First-principles data

[r²SCAN+rVV10 with HSE06 band edges] Fm-3m Rb2O(100) on F-43m GaSb(110): valence-band offset (Rb2O minus GaSb) = -0.10 eV, conduction-band offset (Rb2O minus GaSb) = 2.04 eV
[r²SCAN+rVV10 with HSE06 band edges] Hf2Ge(112)/BeSe(110) (remark: this method failed a lab check: a barrier's change between two metals on one substrate): E_c − E_F at the interface = 1.84 eV, E_F − E_v at the interface = 1.49 eV
[r²SCAN+rVV10] TiAl3(112) deposited on AlAs(110): minimum interfacial distance = 2.54 Å, dipole potential step across the interface = -0.29 eV
[r²SCAN] Si(001)/TaSi2(10-10) heterointerface with P atoms occupying Si sites, 0.56×10¹⁴ per cm² (remark: an idealized interface; this method failed its lab check): n-type SBH modulation by the interfacial dopant, relative to the undoped contact = 0.00 eV
[r²SCAN+rVV10 with HSE06 band edges] HfSi2(001)/Si2N2O(100) (remark: this method failed a lab check: a barrier's change between two metals on one substrate): E_c − E_F at the interface = 3.06 eV, E_F − E_v at the interface = 3.59 eV
[r²SCAN+rVV10] MgAl2O4(110) deposited on InP(110): ideal work of separation (W_sep) = 1.11 J/m^2, minimum interfacial distance = 2.16 Å, dipole potential step across the interface = -0.39 eV
[r²SCAN] fluorine in an interstitial site at the interface between SiO2 and Si(001), rough-interface model, 1.69×10¹⁴ per cm² (remark: another sort of site lies lower; energies inside the insulator are largely the cost of charging the slab; a lone dopant may differ; an idealized interface; this method failed its lab check): relative energy of an interstitial in bulk silicon (main interface site as zero) = 1.75 eV, energy of the interstitial configuration at the interface, measured from the primary interface site = 0.00 eV, interface O-site substitution energy relative to the main interface site = -0.16 eV, energy of an interstitial in SiO2 away from the interface, relative to the main interface site = 2.65 eV, substitutional impurity energy on the oxygen site in the bulk region of SiO2, referenced to the principal interface site = 1.15 eV
[r²SCAN+rVV10 with HSE06 band edges] NdCuS2(001)/CaMoO4(112) heterointerface (remark: 4f levels left out): valence-band offset (NdCuS2 minus CaMoO4) = 3.32 eV, conduction-band offset (NdCuS2 minus CaMoO4) = 0.58 eV
[r²SCAN+rVV10 with HSE06 band edges] Ca(111)/InSe(0001) [P63/mmc] (remark: this method failed a lab check: a barrier's change between two metals on one substrate): E_c − E_F at the interface = 0.94 eV, E_F − E_v at the interface = 0.18 eV
[r²SCAN+rVV10] Pt(001) on Li-ended LiAlO2(101) (γ-LiAlO2 structure) (remark: this method failed a lab check: a work of adhesion's change between two substrates): separation work = 0.93 J/m^2, W_ad (capped at 2γ_metal) = 0.93 J/m^2, contact angle θ = 129 degrees
[r²SCAN+rVV10 with HSE06 band edges] F-43m ZnS(110) on Pnnm RuAs2(010): valence-band offset (ZnS minus RuAs2) = -0.60 eV, conduction-band offset (ZnS minus RuAs2) = 1.80 eV
[r²SCAN] crystalline Hf3YC4/a-HfO2 stack, with 4.5 O/nm² at the interface (remark: a learned potential made the glass; this method failed its lab check): eWF = 3.454 eV
[HSE06+SOC] In0.875Al0.125As0.9375P0.0625/InP heterostructure (substrate: InP(110)): conduction-band offset (InP minus In0.875Al0.125As0.9375P0.0625) = 0.197 eV, valence-band offset (In0.875Al0.125As0.9375P0.0625 minus InP) = 0.510 eV, calculated E_g(In0.875Al0.125As0.9375P0.0625) = 0.678 eV, calculated E_g(InP) = 1.384 eV
[r²SCAN+rVV10 with HSE06 band edges] SrSn2As2(0001)/MgF2(100) (remark: this method failed a lab check: a barrier's change between two metals on one substrate): E_c − E_F at the interface = 2.00 eV, E_F − E_v at the interface = 7.63 eV
[r²SCAN+rVV10] ZnSiO3(100) deposited on Si(111): minimum interfacial distance = 1.69 Å
[r²SCAN+rVV10 with HSE06 band edges] TiO2(112) [I41/amd]/Sr2Sn(001) heterointerface: valence-band offset (TiO2 minus Sr2Sn) = -3.70 eV, conduction-band offset (TiO2 minus Sr2Sn) = -0.63 eV